DFT (PBE) run on monoclinic NbMoReS6 (Cm), freestanding sheet, 1 layer thick finished: ionization energy = 5.67 eV
DFT-LDA run on tetragonal PbO (P4/nmm), freestanding sheet, 4 monolayers finished: ionization energy = 4.46 eV
rev-vdW-DF2 run on BeGeAs2 (R3m), (11-20) surface, 7.6 Å film finished: ionization energy = 5.11 eV
DFT (PBE) run on monoclinic ordered GeS0.4Te0.6 (Cm), (010) facet, thickness t = 6.0 Å finished: ionization energy = 4.66 eV
DFT (r2SCAN) run on trigonal SnGe2Se2Te (P3m1), (11-20) facet, thickness t = 4.2 Å finished: ionization energy = 5.13 eV
DFT (PBEsol) run on monoclinic BaThTe4 (C2/m), (110) facet, thickness t = 5.7 Å finished: ionization energy = 5.12 eV
HSEsol run on AlBN2, freestanding sheet finished: ionization energy = 6.30 eV
HSE06@PBE run on GaAl2N3 (Imm2), (010) surface, 9.4 Å film finished: ionization energy = 6.60 eV
hybrid DFT (HSE06) run on cubic BaF2, (111) facet, thickness t = 14.5 Å finished: ionization energy = 8.74 eV
DFT-LDA run on ordered Sn0.5Ge0.5Se2, freestanding sheet finished: ionization energy = 6.04 eV
DFT (PBEsol) run on rhombohedral ordered Ga0.4Al0.6As0.8Sb0.2 (R3m), (11-20) facet, thickness t = 4.1 Å finished: ionization energy = 5.37 eV
DFT (PBEsol) run on trigonal BeCdHgSe3 (P3m1), (11-20) facet, thickness t = 4.1 Å finished: ionization energy = 5.91 eV